{"formula": "IrTeF7", "sg": "C2", "xc": "r²SCAN+rVV10", "formation energy [eV atom⁻¹]": -1.89}
{"formula": "Cr2O3", "sg": "R-3c", "xc": "r²SCAN+U", "formation energy [eV atom⁻¹]": -2.38, "expt.": "formation enthalpy = -270 kcal/mol (298 K)"}
{"formula": "MgGe2Se5", "sg": "Pnma", "xc": "r²SCAN+rVV10", "formation energy [eV atom⁻¹]": -0.57}
{"formula": "Cu3GeO5", "sg": "P2/m", "xc": "DFT (r2SCAN)", "formation energy [eV atom⁻¹]": -1.09}
{"formula": "Mg3BiO5", "sg": "P-1", "xc": "r²SCAN+rVV10", "formation energy [eV atom⁻¹]": -2.35}
{"formula": "PdFe2Mn", "sg": "I-4m2", "xc": "DFT (r2SCAN)", "formation energy [eV atom⁻¹]": -0.02}
{"formula": "Ni2Cu2O5", "sg": "P-1", "xc": "r²SCAN+U", "formation energy [eV atom⁻¹]": -0.90}
{"formula": "ZrPd2BiS6", "sg": "Pm", "xc": "r²SCAN+rVV10", "formation energy [eV atom⁻¹]": -0.78}
{"formula": "ordered CoIn0.5Al0.5O3", "sg": "P21/c", "xc": "r²SCAN+U", "formation energy [eV atom⁻¹]": -1.90}
{"formula": "Zn2Na", "sg": "Fd-3m", "xc": "DFT (r2SCAN)", "formation energy [eV atom⁻¹]": -0.04}
{"formula": "HfSi3", "sg": "I4/mmm", "xc": "DFT (r2SCAN)", "formation energy [eV atom⁻¹]": -0.16}
{"formula": "La3Si3Sb", "sg": "Cmcm", "xc": "DFT (r2SCAN)", "formation energy [eV atom⁻¹]": -0.92}
{"formula": "Ni3NbP3", "sg": "P21/m", "xc": "r²SCAN+rVV10", "formation energy [eV atom⁻¹]": -0.52}
{"formula": "TiAl3LiNaCs3F18", "sg": "Cm", "xc": "DFT (r2SCAN)", "formation energy [eV atom⁻¹]": -3.61}
{"formula": "Zn2ScGe2", "sg": "P63/mmc", "case": "spin-unpolarized", "xc": "DFT (r2SCAN)", "formation energy [eV atom⁻¹]": -0.28}
{"formula": "GaFeMnTi", "sg": "F-43m", "xc": "optB88-vdW", "formation energy [eV atom⁻¹]": -0.30}